Formula & System & Theory & Remark & Energy cost of removing a neutral oxygen atom with all atomic positions fixed [eV] \\
\hline
chlorinated monoclinic HfO2(-111), with 2.3 terminal Cl and 6.9 bridging Cl per nm² & recoil ejection of O from the surface, kick along the outward normal to the O atom, which has 4 O-Hf bonds to the surface and lies 3.14 Å below the highest atom, 1.31 nm² cell at 0 K & r2SCAN+rVV10 on r2SCAN geometries & not checked against measurements & 9.67 \\